{"formula": "TaNb2Au2", "sg": "I4/mmm", "xc": "DFT-r2SCAN", "remark": "metallic, and in good metals electrons carry most of the heat", "ratio of bulk modulus to shear modulus": 2.93, "longitudinal sound velocity v_L [km s⁻¹]": 4.44, "shear wave velocity [km s⁻¹]": 2.15, "average speed of sound [km s⁻¹]": 2.42, "Debye temperature [K]": 276, "κ_min [W/(m·K)]": 0.72}
{"formula": "Ca2RhCu", "sg": "P21/m", "xc": "DFT-r2SCAN", "remark": "metallic, and in good metals electrons carry most of the heat", "ratio of bulk modulus to shear modulus": 1.98, "longitudinal sound velocity v_L [km s⁻¹]": 4.17, "shear wave velocity [km s⁻¹]": 2.29, "average speed of sound [km s⁻¹]": 2.56, "Debye temperature [K]": 269, "κ_min [W/(m·K)]": 0.61}
{"formula": "Ca4AgIn12", "sg": "Im-3m", "xc": "DFT-r2SCAN", "remark": "metallic, and in good metals electrons carry most of the heat", "ratio of bulk modulus to shear modulus": 2.26, "longitudinal sound velocity v_L [km s⁻¹]": 3.40, "shear wave velocity [km s⁻¹]": 1.79, "average speed of sound [km s⁻¹]": 2.00, "Debye temperature [K]": 202, "κ_min [W/(m·K)]": 0.45}
{"formula": "La6RhSe3S2", "sg": "C2/m", "xc": "r2SCAN+rVV10", "remark": "metallic, and in good metals electrons carry most of the heat", "ratio of bulk modulus to shear modulus": 2.18, "longitudinal sound velocity v_L [km s⁻¹]": 4.38, "shear wave velocity [km s⁻¹]": 2.34, "average speed of sound [km s⁻¹]": 2.61, "Debye temperature [K]": 259, "κ_min [W/(m·K)]": 0.56}
{"formula": "Er2AlSi2", "sg": "Immm", "xc": "DFT-r2SCAN", "remark": "metallic, and in good metals electrons carry most of the heat", "ratio of bulk modulus to shear modulus": 1.48, "longitudinal sound velocity v_L [km s⁻¹]": 5.13, "shear wave velocity [km s⁻¹]": 3.06, "average speed of sound [km s⁻¹]": 3.38, "Debye temperature [K]": 373, "κ_min [W/(m·K)]": 0.86}
{"formula": "NiInSn3", "sg": "C2/m", "xc": "DFT-r2SCAN", "remark": "metallic, and in good metals electrons carry most of the heat", "ratio of bulk modulus to shear modulus": 2.10, "longitudinal sound velocity v_L [km s⁻¹]": 3.80, "shear wave velocity [km s⁻¹]": 2.05, "average speed of sound [km s⁻¹]": 2.29, "Debye temperature [K]": 240, "κ_min [W/(m·K)]": 0.55}
{"formula": "PrAuSb2", "sg": "P4/nmm", "xc": "r2SCAN+rVV10", "remark": "metallic, and in good metals electrons carry most of the heat", "ratio of bulk modulus to shear modulus": 2.31, "longitudinal sound velocity v_L [km s⁻¹]": 3.59, "shear wave velocity [km s⁻¹]": 1.88, "average speed of sound [km s⁻¹]": 2.10, "Debye temperature [K]": 213, "κ_min [W/(m·K)]": 0.47}
{"formula": "AgMg(SO4)2", "sg": "P-1", "xc": "DFT-r2SCAN", "ratio of bulk modulus to shear modulus": 1.57, "longitudinal sound velocity v_L [km s⁻¹]": 4.18, "shear wave velocity [km s⁻¹]": 2.45, "average speed of sound [km s⁻¹]": 2.72, "Debye temperature [K]": 352, "κ_min [W/(m·K)]": 0.95}
{"formula": "ZrPd4In3", "sg": "P4/mmm", "xc": "DFT-r2SCAN", "remark": "metallic, and in good metals electrons carry most of the heat", "ratio of bulk modulus to shear modulus": 3.44, "longitudinal sound velocity v_L [km s⁻¹]": 4.34, "shear wave velocity [km s⁻¹]": 1.99, "average speed of sound [km s⁻¹]": 2.24, "Debye temperature [K]": 256, "κ_min [W/(m·K)]": 0.68}
{"formula": "La2WO6", "sg": "P21/c", "xc": "DFT-r2SCAN", "ratio of bulk modulus to shear modulus": 1.93, "longitudinal sound velocity v_L [km s⁻¹]": 4.11, "shear wave velocity [km s⁻¹]": 2.27, "average speed of sound [km s⁻¹]": 2.53, "Debye temperature [K]": 304, "κ_min [W/(m·K)]": 0.78}
{"formula": "LaTa2Al4", "sg": "I4/mmm", "xc": "DFT-r2SCAN", "remark": "metallic, and in good metals electrons carry most of the heat", "ratio of bulk modulus to shear modulus": 1.61, "longitudinal sound velocity v_L [km s⁻¹]": 5.35, "shear wave velocity [km s⁻¹]": 3.12, "average speed of sound [km s⁻¹]": 3.46, "Debye temperature [K]": 384, "κ_min [W/(m·K)]": 0.90}
{"formula": "Ca2GaRhO5", "sg": "Cmc21", "xc": "DFT-r2SCAN", "ratio of bulk modulus to shear modulus": 2.00, "longitudinal sound velocity v_L [km s⁻¹]": 6.09, "shear wave velocity [km s⁻¹]": 3.34, "average speed of sound [km s⁻¹]": 3.72, "Debye temperature [K]": 488, "κ_min [W/(m·K)]": 1.4}
{"formula": "Ca2Y2Zn3", "sg": "R-3m", "xc": "DFT-r2SCAN", "remark": "metallic, and in good metals electrons carry most of the heat", "ratio of bulk modulus to shear modulus": 1.62, "longitudinal sound velocity v_L [km s⁻¹]": 4.09, "shear wave velocity [km s⁻¹]": 2.38, "average speed of sound [km s⁻¹]": 2.64, "Debye temperature [K]": 265, "κ_min [W/(m·K)]": 0.56}
{"formula": "SrCoF6", "sg": "R-3", "xc": "r2SCAN+U", "ratio of bulk modulus to shear modulus": 2.49, "longitudinal sound velocity v_L [km s⁻¹]": 3.08, "shear wave velocity [km s⁻¹]": 1.58, "average speed of sound [km s⁻¹]": 1.77, "Debye temperature [K]": 220, "κ_min [W/(m·K)]": 0.61}
{"formula": "C6H4AgN5", "sg": "P-1", "xc": "r2SCAN+rVV10", "ratio of bulk modulus to shear modulus": 2.58, "longitudinal sound velocity v_L [km s⁻¹]": 3.54, "shear wave velocity [km s⁻¹]": 1.79, "average speed of sound [km s⁻¹]": 2.01, "Debye temperature [K]": 275, "κ_min [W/(m·K)]": 0.84}
{"formula": "Ag2InAsSe4", "sg": "P1", "xc": "r2SCAN+rVV10", "ratio of bulk modulus to shear modulus": 2.33, "longitudinal sound velocity v_L [km s⁻¹]": 3.13, "shear wave velocity [km s⁻¹]": 1.64, "average speed of sound [km s⁻¹]": 1.83, "Debye temperature [K]": 193, "κ_min [W/(m·K)]": 0.44}